Computed values

Formula & System & Method & Remark & ¹⁷O C_Q [MHz] & EFG asymmetry parameter η \\
\hline
InGaZnO4 in the amorphous phase & O atom (bonded to 4 Zn at 1.94 to 2.11 Å), quenched sample no. 2, free of defects & r²SCAN & such values missed their lab check; a learned potential made the glass & 1.69 & 0.78 \\